DFT results

CrCoIr6 (P4/mmm) by r2SCAN -> chromium electric field gradient (V_zz) -0.18 ×10²¹ V/m², EFG asymmetry (Cr) 0.00, magnitude of the Cr quadrupole coupling constant 0.666 MHz, frequency of the uppermost Cr NQR line 0.333 MHz
CaTiPt2Al (I-4m2) by r2SCAN -> shear modulus G 32.1 GPa, Young modulus 88.4 GPa, Poisson's ratio 0.37, density ρ 8.71 g cm⁻³, bulk modulus (K) 116 GPa, universal anisotropy index (5G_V/G_R + K_V/K_R − 6) 0.78
MgTi3N (Cmcm) by r2SCAN -> spectral width of the hyperbolic regime 0.00 eV, average imaginary part of the interband relative permittivity (800–2500 nm) 30
LiMnO(PO4) (P-1) by r2SCAN+U -> m_h at 2° to [001] 1.4 m0, hole mass m_h at 25 degrees from [110] 21 m0
HgRe2O8 (P-3) by r2SCAN+rVV10 -> average volume per atom 17.3 Å³ per atom
Na2CuSe2 (Cmc21) by r2SCAN -> resistivity–mean free path product along the worst axis 82.1 ×10⁻¹⁶ Ω m²
Fr2AgGaCl6 (Fm-3m) by r2SCAN+rVV10 -> average volume per atom 27.0 Å³ per atom
AuCrI4 (C2/c) by r2SCAN+U+rVV10 -> shortest Au–I bond length 2.57 Å, shortest Cr–I bond length 2.73 Å
Ru2HfGe (Fm-3m) by r2SCAN -> average QTAIM charge of Ru -0.83 e, average QTAIM charge of Hf 1.62 e, average QTAIM charge of Ge 0.04 e
Tl2UCl6 (P21/c) by r2SCAN+U -> Cl 3p orbital occupancy per atom 5.3, occupied Cl 3p band center relative to the valence band maximum -2.47 eV
Am2O2(CO3) (Cmcm) by r2SCAN -> m_e* 5.20 m0
NaCuCdSe2 (P2/c) by r2SCAN -> m_h* (⊥ bc plane) 0.45 m0, b-axis hole effective mass 1.4 m0, effective mass of holes in the c direction 2.3 m0
Sr2PdAu3 (Pmm2) by r2SCAN -> elastic constant C44 13.6 GPa, elastic constant C55 20.5 GPa, elastic constant C66 21.9 GPa
Mg4Zn2Ga5 (P2/m) by r2SCAN -> DOS at the Fermi level 0.32 per eV per atom
HfNbTe4 (P2/m) by HSE06 -> largest magnitude of the magnetisation integrated over one Nb-centred atomic sphere 0.59 Bohr magnetons
BaFe4Ti2O11 (C2/c) by r2SCAN+U shifted to the HSE06 gap -> refractive index at 589 nm for light polarized nearly perpendicular to the ab plane 2.28, refractive index n along [010] at λ = 589 nm 2.46, n(589 nm) at 7° from the a axis 2.47
LaAgGa6 (P4/mmm) by r2SCAN -> incompressibility 77 GPa
SrLaAgSe3 (Pnma) by r2SCAN+rVV10 -> lanthanum electric field gradient (V_zz) 1.78 ×10²¹ V/m², EFG asymmetry (La) 0.93, magnitude of the La quadrupole coupling constant 8.88 MHz, frequency of the uppermost La NQR line 1.73 MHz
MnIrGe2 (C2/m) by r2SCAN -> Mn 3d projected DOS at the Fermi level (states/eV per Mn atom) 0.67, Ir 5d projected DOS at the Fermi level (states/eV per Ir atom) 0.36, Ge 4s projected DOS at the Fermi level (states/eV per Ge atom) 0.027, Ge 4p projected DOS at the Fermi level (states/eV per Ge atom) 0.20
Hf4Ga3Al (Pmm2) by r2SCAN -> elastic constant C11 219 GPa, elastic constant C12 111 GPa, elastic constant C13 53.2 GPa, elastic constant C22 168 GPa, elastic constant C23 83.0 GPa, elastic constant C33 289 GPa
Hf2ZnC (R3m) by r2SCAN -> real permittivity ε′ at 633 nm -4.1, imaginary dielectric function ε_2(633 nm) 14
SrMg2Ga4 (Immm) by r2SCAN -> elastic constant C11 118 GPa, elastic constant C12 15.5 GPa, elastic constant C13 27.4 GPa, elastic constant C22 84.5 GPa, elastic constant C23 24.4 GPa, elastic constant C33 125 GPa
LiGaTeS (Cc) by r2SCAN -> average volume per atom 24.6 Å³ per atom
wolframite-type FeNbO4 by r2SCAN+U -> formation enthalpy -2.48 eV per atom